Task: estimate the DFT (r2SCAN) result for an O atom (bonded to 1 In and 2 Ga; to 3 Ga without the defect; 3.94 Å from the defect) at an O vacancy holding one H (charge -1; as H on metal; the missing O was bonded to 1 In and 2 Ga; nearest metals Ga at 1.7 Å, In at 2.0 Å, Ga at 3.0 Å, Ga at 3.5 Å and Ga at 3.5 Å) in amorphous In-Ga oxide (In:Ga = 1:1) (remark: not checked against measurements; a learned potential made the glass; it may ionize in a larger cell; metals trap two of the electrons, and in HSE06 such forms are almost never as stable as charge +1; includes a lasting rearrangement of the glass; without the cell's charged background, about 0.2 eV higher per unit of positive charge; with the core hole its sign may differ).
Answer: O 1s binding energy shift without final-state effects, relative to the O average in the defect-free film -0.14 eV and initial-state chemical shift of the O 1s XPS binding energy from the same atom's defect-free value -0.34 eV

Task: estimate the DFT (r2SCAN) result for an O atom (bonded to 1 In, 1 Ga and 1 Zn; 3.84 Å from the defect) at an O vacancy holding one H (charge -1; as H on metal; the missing O was bonded to 1 In, 1 Ga and 2 Zn; nearest metals In at 1.6 Å, Ga at 1.6 Å, Zn at 2.5 Å, Ga at 2.9 Å and Zn at 2.9 Å) in a-InGaZnO (In:Ga:Zn = 1:1:2) (remark: not checked against measurements; a learned potential made the glass; metals trap two of the electrons, and in HSE06 such forms are almost never as stable as charge +1; without the cell's charged background, about 0.2 eV higher per unit of positive charge; with the core hole its sign may differ).
Answer: O 1s binding energy shift without final-state effects, relative to the O average in the defect-free film -0.25 eV and initial-state chemical shift of the O 1s XPS binding energy from the same atom's defect-free value 0.12 eV

Task: estimate the DFT (r2SCAN) result for an O atom (bonded to 4 In; 3.31 Å from the defect) at interstitial H (charge -1; as a hydroxyl; nearest metals In at 2.4 Å, In at 2.5 Å, In at 2.7 Å, In at 2.9 Å and Ga at 3.2 Å) in amorphous In-Ga-Zn oxide (In:Ga:Zn = 10:1:1) (remark: not checked against measurements; a learned potential made the glass; it may ionize in a larger cell; metals trap two of the electrons, and in HSE06 such forms are almost never as stable as charge +1; includes a lasting rearrangement of the glass; without the cell's charged background, about 0.2 eV higher per unit of positive charge; with the core hole its sign may differ).
Answer: O 1s binding energy shift without final-state effects, relative to the O average in the defect-free film -0.40 eV and initial-state chemical shift of the O 1s XPS binding energy from the same atom's defect-free value 0.01 eV

Task: estimate the DFT (r2SCAN) result for an O atom (of a hydroxyl; neighbours Zn at 1.98 Å (which has 4 O), In at 2.15 Å (5 O), Zn at 2.20 Å (4 O); H at 1.004 Å; 1.0 Å from the defect) at interstitial H (charge +1; as a hydroxyl; nearest metals Zn at 2.5 Å, Zn at 2.5 Å, In at 2.6 Å, Zn at 2.9 Å and Zn at 2.9 Å) in amorphous InZnO_x (In/Zn = 1/1) (remark: not checked against measurements; a learned potential made the glass; without the cell's charged background, about 0.2 eV higher per unit of positive charge; with the core hole its sign may differ).
Answer: O 1s binding energy shift without final-state effects, relative to the O average in the defect-free film 1.24 eV and initial-state chemical shift of the O 1s XPS binding energy from the same atom's defect-free value 1.55 eV

Q: What does DFT (r2SCAN) give for an O atom (bonded to 3 Ga; 2.66 Å from the defect) (the higher in shift of 2 such) at an O vacancy holding two H (charge 0; as two H on metals; the missing O was bonded to 3 Ga; nearest metals Ga at 1.7 Å, Ga at 1.9 Å, Ga at 2.3 Å, Ga at 3.3 Å and Ga at 3.4 Å) in amorphous GaZnO_x (Ga/Zn = 5/1) (remark: not checked against measurements; a learned potential made the glass; with the core hole its sign may differ)?
A: The O 1s binding energy shift without final-state effects, relative to the O average in the defect-free film is 0.31 eV and the initial-state chemical shift of the O 1s XPS binding energy from the same atom's defect-free value is -0.21 eV.

Q: What does DFT (r2SCAN) give for an O atom (neighbours Ga at 1.91 Å (which has 4 O), Zn at 1.96 Å (3 O), Zn at 2.07 Å (4 O), Zn at 2.14 Å (4 O); 3.06 Å from the defect) at an O vacancy with one H 2.2 Å away (charge -1; as H on metal; the missing O was bonded to 1 Ga and 3 Zn; the metals nearest to the vacant site are Ga at 1.5 Å, Zn at 1.7 Å, Zn at 1.8 Å, Zn at 2.0 Å and Ga at 3.3 Å) in amorphous GaZnO_x (Ga/Zn = 1/1) (remark: not checked against measurements; a learned potential made the glass; metals trap two of the electrons; without the cell's charged background, about 0.2 eV higher per unit of positive charge; with the core hole its sign may differ)?
A: The O 1s binding energy shift without final-state effects, relative to the O average in the defect-free film is 0.56 eV and the initial-state chemical shift of the O 1s XPS binding energy from the same atom's defect-free value is 0.48 eV.

Q: What does DFT (r2SCAN) give for an O atom (bonded to 2 In, 1 Ga and 1 Zn; 3.40 Å from the defect) at interstitial H (charge +1; as a hydroxyl; nearest metals In at 2.6 Å, In at 2.6 Å, In at 2.6 Å, Zn at 2.7 Å and Zn at 3.0 Å) in amorphous InGaZnO₄ quenched at 3 K/ps (remark: not checked against measurements; a learned potential made the glass; without the cell's charged background, about 0.2 eV higher per unit of positive charge; with the core hole its sign may differ)?
A: The O 1s binding energy shift without final-state effects, relative to the O average in the defect-free film is -0.06 eV and the initial-state chemical shift of the O 1s XPS binding energy from the same atom's defect-free value is 0.08 eV.

Q: What does DFT (r2SCAN) give for an O atom (bonded to 3 In; 3.00 Å from the defect) at an O vacancy with one H 3.6 Å away (charge -1; as H on metal; the missing O was bonded to 2 In and 1 Zn; the metals nearest to the vacant site are In at 1.6 Å, In at 2.1 Å, In at 2.2 Å, Zn at 2.6 Å and Zn at 3.1 Å) in a-InGaZnO (In:Ga:Zn = 3:1:1) (remark: not checked against measurements; a learned potential made the glass; it may ionize in a larger cell; metals trap two of the electrons, and in HSE06 such forms are almost never as stable as charge +1; without the cell's charged background, about 0.2 eV higher per unit of positive charge; with the core hole its sign may differ)?
A: The O 1s binding energy shift without final-state effects, relative to the O average in the defect-free film is -0.44 eV and the initial-state chemical shift of the O 1s XPS binding energy from the same atom's defect-free value is 0.08 eV.

Task: estimate the DFT (r2SCAN) result for an O atom (bonded to 3 In and 1 Zn; 2.71 Å from the defect) at an O vacancy holding one H (charge -1; as H on metal; the missing O was bonded to 3 In and 1 Zn; nearest metals In at 2.0 Å, In at 2.1 Å, Zn at 2.4 Å, Zn at 3.2 Å and Zn at 3.2 Å) in a-InGaZnO (In:Ga:Zn = 2:1:3) (remark: not checked against measurements; a learned potential made the glass; it may ionize in a larger cell; metals trap two of the electrons, and in HSE06 such forms are almost never as stable as charge +1; includes a lasting rearrangement of the glass; without the cell's charged background, about 0.2 eV higher per unit of positive charge; with the core hole its sign may differ).
Answer: O 1s binding energy shift without final-state effects, relative to the O average in the defect-free film -0.30 eV and initial-state chemical shift of the O 1s XPS binding energy from the same atom's defect-free value -0.31 eV

Q: What does DFT (r2SCAN) give for an O atom (bonded to 3 In and 1 Zn; 2.56 Å from the defect) at an O vacancy holding one H (charge +1; as H on metal; the missing O was bonded to 1 In, 1 Ga and 2 Zn; nearest metals Ga at 1.9 Å, Zn at 2.3 Å, In at 2.5 Å, Zn at 2.6 Å and Ga at 3.2 Å) in a-InGaZnO (In:Ga:Zn = 3:2:1) (remark: not checked against measurements; a learned potential made the glass; includes a lasting rearrangement of the glass; without the cell's charged background, about 0.2 eV higher per unit of positive charge; with the core hole its sign may differ)?
A: The O 1s binding energy shift without final-state effects, relative to the O average in the defect-free film is 0.32 eV and the initial-state chemical shift of the O 1s XPS binding energy from the same atom's defect-free value is 0.39 eV.

Task: estimate the DFT (r2SCAN) result for an O atom (bonded to 2 In and 2 Zn; 3.45 Å from the defect) at an O vacancy with one H 3.8 Å away (charge -1; as H on metal; the missing O was bonded to 1 Ga and 2 Zn; the metals nearest to the vacant site are In at 1.6 Å, In at 1.8 Å, Zn at 1.9 Å, Zn at 3.5 Å and In at 3.6 Å) in a-InGaZnO (In:Ga:Zn = 5:1:3) (remark: not checked against measurements; a learned potential made the glass; it may ionize in a larger cell; metals trap two of the electrons, and in HSE06 such forms are almost never as stable as charge +1; without the cell's charged background, about 0.2 eV higher per unit of positive charge; with the core hole its sign may differ).
Answer: O 1s binding energy shift without final-state effects, relative to the O average in the defect-free film -0.38 eV and initial-state chemical shift of the O 1s XPS binding energy from the same atom's defect-free value -0.73 eV

Q: What does DFT (r2SCAN) give for an O atom (bonded to 4 In; 3.15 Å from the defect) at an O vacancy with one H 2.9 Å away (charge -1; as H on metal; the missing O was bonded to 3 In and 1 Zn; the metals nearest to the vacant site are In at 1.9 Å, In at 2.1 Å, Zn at 2.2 Å, In at 2.2 Å and In at 3.6 Å) in amorphous In-Ga-Zn oxide (In:Ga:Zn = 4:1:1) (remark: not checked against measurements; a learned potential made the glass; it may ionize in a larger cell; metals trap two of the electrons, and in HSE06 such forms are almost never as stable as charge +1; without the cell's charged background, about 0.2 eV higher per unit of positive charge; with the core hole its sign may differ)?
A: The O 1s binding energy shift without final-state effects, relative to the O average in the defect-free film is 0.09 eV and the initial-state chemical shift of the O 1s XPS binding energy from the same atom's defect-free value is 0.01 eV.

Task: estimate the DFT (r2SCAN) result for an O atom (bonded to 4 Zn; 3.97 Å from the defect) at interstitial H (charge -1; as a hydroxyl; nearest metals Zn at 2.5 Å, Zn at 2.5 Å, Zn at 2.6 Å, Zn at 2.6 Å and Zn at 2.9 Å) in amorphous GaZnO_x (Ga/Zn = 1/5) (remark: not checked against measurements; a learned potential made the glass; it may ionize in a larger cell; metals trap two of the electrons, and in HSE06 such forms are almost never as stable as charge +1; includes a lasting rearrangement of the glass; without the cell's charged background, about 0.2 eV higher per unit of positive charge; with the core hole its sign may differ).
Answer: O 1s binding energy shift without final-state effects, relative to the O average in the defect-free film 0.05 eV and initial-state chemical shift of the O 1s XPS binding energy from the same atom's defect-free value -0.09 eV

Q: What does DFT (r2SCAN) give for an O atom (bonded to 2 Ga and 1 Zn; 3.89 Å from the defect) at an O vacancy with one H 3.6 Å away (charge -1; as H on metal; the missing O was bonded to 2 Ga and 1 Zn; the metals nearest to the vacant site are Ga at 1.5 Å, Ga at 1.6 Å, Zn at 2.1 Å, Ga at 3.2 Å and Ga at 3.2 Å) in amorphous GaZnO_x (Ga/Zn = 2/1) (remark: not checked against measurements; a learned potential made the glass; metals trap two of the electrons; includes a lasting rearrangement of the glass; without the cell's charged background, about 0.2 eV higher per unit of positive charge; with the core hole its sign may differ)?
A: The O 1s binding energy shift without final-state effects, relative to the O average in the defect-free film is -0.32 eV and the initial-state chemical shift of the O 1s XPS binding energy from the same atom's defect-free value is -0.02 eV.

Task: estimate the DFT (r2SCAN) result for an O atom (bonded to 3 In and 1 Zn; 2.60 Å from the defect) at an O vacancy (charge +2; the missing O was bonded to 4 In and 1 Zn; nearest metals Zn at 2.3 Å, In at 2.4 Å, In at 2.4 Å, In at 2.5 Å and In at 2.8 Å) in amorphous InZnO_x (In/Zn = 2/1) (remark: not checked against measurements; a learned potential made the glass; includes a lasting rearrangement of the glass; without the cell's charged background, about 0.2 eV higher per unit of positive charge; with the core hole its sign may differ).
Answer: O 1s binding energy shift without final-state effects, relative to the O average in the defect-free film 0.51 eV and initial-state chemical shift of the O 1s XPS binding energy from the same atom's defect-free value 0.34 eV

Q: What does DFT (r2SCAN) give for an O atom (bonded to 2 Ga and 1 Zn; 3.13 Å from the defect) at an O vacancy holding two H (charge +2; as one H on metal and a hydroxyl; the missing O was bonded to 2 In, 1 Ga and 1 Zn; nearest metals Zn at 2.0 Å, In at 2.2 Å, In at 2.3 Å, Ga at 2.5 Å and In at 3.4 Å) in amorphous In-Ga-Zn oxide (In:Ga:Zn = 1:2:1) (remark: not checked against measurements; a learned potential made the glass; without the cell's charged background, about 0.2 eV higher per unit of positive charge; with the core hole its sign may differ)?
A: The O 1s binding energy shift without final-state effects, relative to the O average in the defect-free film is -0.03 eV and the initial-state chemical shift of the O 1s XPS binding energy from the same atom's defect-free value is 0.09 eV.

Q: What does DFT (r2SCAN) give for an O atom (bonded to 1 In, 1 Ga and 2 Zn; 3.05 Å from the defect) at interstitial H (charge -1; as H on metal; nearest metals Zn at 1.6 Å, In at 2.1 Å, In at 2.6 Å, In at 3.0 Å and In at 3.4 Å) in a-InGaZnO (In:Ga:Zn = 2:1:2) (remark: not checked against measurements; a learned potential made the glass; usually not the lowest form at this charge; without the cell's charged background, about 0.2 eV higher per unit of positive charge; with the core hole its sign may differ)?
A: The O 1s binding energy shift without final-state effects, relative to the O average in the defect-free film is 0.04 eV and the initial-state chemical shift of the O 1s XPS binding energy from the same atom's defect-free value is -0.24 eV.

Q: What does DFT (r2SCAN) give for an O atom (of a hydroxyl; neighbours In at 2.14 Å (which has 5 O), In at 2.15 Å (6 O); H at 1.000 Å; 1.0 Å from the defect) at interstitial H (charge -1; as a hydroxyl; nearest metals In at 2.6 Å, In at 2.7 Å, In at 2.7 Å, In at 3.0 Å and In at 3.1 Å) in amorphous InZnO_x (In/Zn = 5/1) (remark: not checked against measurements; a learned potential made the glass; it may ionize in a larger cell; metals trap two of the electrons, and in HSE06 such forms are almost never as stable as charge +1; includes a lasting rearrangement of the glass; without the cell's charged background, about 0.2 eV higher per unit of positive charge; with the core hole its sign may differ)?
A: The O 1s binding energy shift without final-state effects, relative to the O average in the defect-free film is -0.34 eV and the initial-state chemical shift of the O 1s XPS binding energy from the same atom's defect-free value is -0.02 eV.

Q: What does DFT (r2SCAN) give for an O atom (bonded to 3 In and 1 Ga; 3.41 Å from the defect) at interstitial H (charge -1; as a hydroxyl; nearest metals In at 2.5 Å, In at 2.5 Å, In at 2.8 Å, In at 3.0 Å and In at 3.3 Å) in amorphous In-Ga oxide (In:Ga = 3:1) (remark: not checked against measurements; a learned potential made the glass; it may ionize in a larger cell; metals trap two of the electrons, and in HSE06 such forms are almost never as stable as charge +1; includes a lasting rearrangement of the glass; without the cell's charged background, about 0.2 eV higher per unit of positive charge; with the core hole its sign may differ)?
A: The O 1s binding energy shift without final-state effects, relative to the O average in the defect-free film is 0.26 eV and the initial-state chemical shift of the O 1s XPS binding energy from the same atom's defect-free value is -0.07 eV.

Task: estimate the DFT (r2SCAN) result for an O atom (bonded to 3 Ga; 2.70 Å from the defect) at an O vacancy (charge 0; the missing O was bonded to 3 Ga; nearest metals Ga at 1.4 Å, Ga at 1.7 Å, Ga at 2.3 Å, Ga at 3.0 Å and Ga at 3.6 Å) in Ga₂O₃ in the amorphous state (remark: not checked against measurements; a learned potential made the glass; with the core hole its sign may differ).
Answer: O 1s binding energy shift without final-state effects, relative to the O average in the defect-free film 0.65 eV and initial-state chemical shift of the O 1s XPS binding energy from the same atom's defect-free value 0.33 eV

Task: estimate the DFT (r2SCAN) result for an O atom (neighbours Ga at 1.90 Å (which has 3 O), In at 2.19 Å (6 O), In at 2.30 Å (6 O), In at 2.34 Å (5 O); 2.59 Å from the defect) at an O vacancy holding one H (charge +1; as H on metal; the missing O was bonded to 2 In and 1 Ga; nearest metals Ga at 1.9 Å, In at 2.1 Å, In at 2.2 Å, In at 3.4 Å and In at 3.6 Å) in amorphous In-Ga oxide (In:Ga = 2:1) (remark: not checked against measurements; a learned potential made the glass; without the cell's charged background, about 0.2 eV higher per unit of positive charge; with the core hole its sign may differ).
Answer: O 1s binding energy shift without final-state effects, relative to the O average in the defect-free film 0.73 eV and initial-state chemical shift of the O 1s XPS binding energy from the same atom's defect-free value 0.38 eV

Task: estimate the DFT (r2SCAN) result for an O atom (bonded to 3 Ga; 3.82 Å from the defect) at an O vacancy (charge 0; the missing O was bonded to 3 Ga; nearest metals Ga at 1.5 Å, In at 2.2 Å, Ga at 2.8 Å, Ga at 2.9 Å and Ga at 3.4 Å) in amorphous InGaO_x (In/Ga = 1/2) (remark: not checked against measurements; a learned potential made the glass; with the core hole its sign may differ).
Answer: O 1s binding energy shift without final-state effects, relative to the O average in the defect-free film 0.60 eV and initial-state chemical shift of the O 1s XPS binding energy from the same atom's defect-free value 0.43 eV

Q: What does DFT (r2SCAN) give for an O atom (bonded to 3 In and 1 Zn; 3.38 Å from the defect) at an O vacancy with one H 2.6 Å away (charge -1; as H on metal; the missing O was bonded to 2 In and 2 Zn; the metals nearest to the vacant site are In at 1.6 Å, In at 1.9 Å, Zn at 2.6 Å, Zn at 2.7 Å and Zn at 2.9 Å) in a-InGaZnO (In:Ga:Zn = 5:1:6) (remark: not checked against measurements; a learned potential made the glass; it may ionize in a larger cell; metals trap two of the electrons, and in HSE06 such forms are almost never as stable as charge +1; without the cell's charged background, about 0.2 eV higher per unit of positive charge; with the core hole its sign may differ)?
A: The O 1s binding energy shift without final-state effects, relative to the O average in the defect-free film is -0.26 eV and the initial-state chemical shift of the O 1s XPS binding energy from the same atom's defect-free value is -0.22 eV.

Task: estimate the DFT (r2SCAN) result for an O atom (bonded to 1 In and 3 Zn; 2.73 Å from the defect) (the higher in shift of 2 such) at interstitial H (charge -1; as H on metal; nearest metals Zn at 1.6 Å, Zn at 1.9 Å, Zn at 2.1 Å, Zn at 3.0 Å and Zn at 3.1 Å) in amorphous InZnO_x (In/Zn = 1/5) (remark: not checked against measurements; a learned potential made the glass; usually not the lowest form at this charge; without the cell's charged background, about 0.2 eV higher per unit of positive charge; with the core hole its sign may differ).
Answer: O 1s binding energy shift without final-state effects, relative to the O average in the defect-free film -0.03 eV and initial-state chemical shift of the O 1s XPS binding energy from the same atom's defect-free value 0.00 eV

Q: What does DFT (r2SCAN) give for an O atom (bonded to 4 Zn; 3.32 Å from the defect) at an O vacancy holding one H (charge -1; as H on metal; the missing O was bonded to 3 In and 1 Zn; nearest metals Zn at 1.8 Å, In at 1.9 Å, Zn at 2.0 Å, In at 2.8 Å and In at 3.7 Å) in amorphous In-Zn oxide (In:Zn = 1:3) (remark: not checked against measurements; a learned potential made the glass; it may ionize in a larger cell; metals trap two of the electrons, and in HSE06 such forms are almost never as stable as charge +1; includes a lasting rearrangement of the glass; without the cell's charged background, about 0.2 eV higher per unit of positive charge; with the core hole its sign may differ)?
A: The O 1s binding energy shift without final-state effects, relative to the O average in the defect-free film is 0.09 eV and the initial-state chemical shift of the O 1s XPS binding energy from the same atom's defect-free value is 0.08 eV.

Q: What does DFT (r2SCAN) give for an O atom (bonded to 3 In and 1 Zn; 2.94 Å from the defect) at an O vacancy holding one H (charge -1; as H on metal; the missing O was bonded to 1 In, 1 Ga and 2 Zn; nearest metals Zn at 1.6 Å, Ga at 1.7 Å, Zn at 2.0 Å, In at 2.6 Å and Zn at 3.2 Å) in amorphous In-Ga-Zn oxide (In:Ga:Zn = 4:2:3) (remark: not checked against measurements; a learned potential made the glass; it may ionize in a larger cell; metals trap two of the electrons, and in HSE06 such forms are almost never as stable as charge +1; without the cell's charged background, about 0.2 eV higher per unit of positive charge; with the core hole its sign may differ)?
A: The O 1s binding energy shift without final-state effects, relative to the O average in the defect-free film is -0.22 eV and the initial-state chemical shift of the O 1s XPS binding energy from the same atom's defect-free value is -0.13 eV.

Q: What does DFT (r2SCAN) give for an O atom (bonded to 2 In and 1 Ga; 2.77 Å from the defect) at an O vacancy holding one H (charge +1; as H on metal; the missing O was bonded to 2 In, 1 Ga and 1 Zn; nearest metals Ga at 2.1 Å, In at 2.2 Å, Zn at 2.3 Å, In at 2.9 Å and Ga at 3.5 Å) in a-InGaZnO (In:Ga:Zn = 2:3:1) (remark: not checked against measurements; a learned potential made the glass; without the cell's charged background, about 0.2 eV higher per unit of positive charge; with the core hole its sign may differ)?
A: The O 1s binding energy shift without final-state effects, relative to the O average in the defect-free film is -0.04 eV and the initial-state chemical shift of the O 1s XPS binding energy from the same atom's defect-free value is 0.10 eV.

Q: What does DFT (r2SCAN) give for an O atom (bonded to 1 In, 1 Ga and 1 Zn; 3.83 Å from the defect) at an O vacancy holding one H (charge +1; as H on metal; the missing O was bonded to 1 In, 1 Ga and 2 Zn; nearest metals Zn at 1.9 Å, Zn at 2.0 Å, Ga at 2.4 Å, In at 2.4 Å and Zn at 2.9 Å) in amorphous In-Ga-Zn oxide (In:Ga:Zn = 1:3:6) (remark: not checked against measurements; a learned potential made the glass; without the cell's charged background, about 0.2 eV higher per unit of positive charge; with the core hole its sign may differ)?
A: The O 1s binding energy shift without final-state effects, relative to the O average in the defect-free film is -0.10 eV and the initial-state chemical shift of the O 1s XPS binding energy from the same atom's defect-free value is -0.05 eV.

Q: What does DFT (r2SCAN) give for an O atom (bonded to 3 Ga; 3.13 Å from the defect) at an O vacancy (charge +2; the missing O was bonded to 3 Ga; nearest metals Ga at 2.1 Å, Ga at 2.4 Å, Ga at 3.0 Å, Ga at 3.1 Å and Ga at 3.6 Å) in amorphous InGaO_x (In/Ga = 1/5) (remark: not checked against measurements; a learned potential made the glass; includes a lasting rearrangement of the glass; without the cell's charged background, about 0.2 eV higher per unit of positive charge; with the core hole its sign may differ)?
A: The O 1s binding energy shift without final-state effects, relative to the O average in the defect-free film is 0.71 eV and the initial-state chemical shift of the O 1s XPS binding energy from the same atom's defect-free value is 0.16 eV.

Task: estimate the DFT (r2SCAN) result for an O atom (bonded to 1 In, 2 Ga and 1 Zn; to 1 In and 2 Ga without the defect; 3.41 Å from the defect) at an O vacancy (charge 0; the missing O was bonded to 1 Ga and 2 Zn; nearest metals Zn at 1.5 Å, Ga at 1.7 Å, Zn at 1.9 Å, Ga at 3.2 Å and In at 3.6 Å) in a-InGaZnO (In:Ga:Zn = 1:4:1) (remark: not checked against measurements; a learned potential made the glass; includes a lasting rearrangement of the glass; with the core hole its sign may differ).
Answer: O 1s binding energy shift without final-state effects, relative to the O average in the defect-free film 0.60 eV and initial-state chemical shift of the O 1s XPS binding energy from the same atom's defect-free value 0.40 eV

Task: estimate the DFT (r2SCAN) result for an O atom (bonded to 1 In, 1 Ga and 1 Zn; 3.35 Å from the defect) at an O vacancy (charge 0; the missing O was bonded to 1 In, 1 Ga and 2 Zn; nearest metals Ga at 1.6 Å, Zn at 1.7 Å, In at 2.1 Å, Zn at 2.6 Å and Ga at 3.3 Å) in amorphous In-Ga-Zn oxide (In:Ga:Zn = 1:1:4) (remark: not checked against measurements; a learned potential made the glass; with the core hole its sign may differ).
Answer: O 1s binding energy shift without final-state effects, relative to the O average in the defect-free film -0.27 eV and initial-state chemical shift of the O 1s XPS binding energy from the same atom's defect-free value -0.01 eV

Task: estimate the DFT (r2SCAN) result for an O atom (bonded to 1 In and 3 Zn; 3.22 Å from the defect) at an O vacancy (charge 0; the missing O was bonded to 2 In and 2 Zn; nearest metals Zn at 1.7 Å, In at 2.1 Å, In at 2.1 Å, Zn at 2.7 Å and Zn at 3.3 Å) in amorphous InZnO_x (In/Zn = 1/2) (remark: not checked against measurements; a learned potential made the glass; it may ionize in a larger cell; with the core hole its sign may differ).
Answer: O 1s binding energy shift without final-state effects, relative to the O average in the defect-free film -0.12 eV and initial-state chemical shift of the O 1s XPS binding energy from the same atom's defect-free value -0.04 eV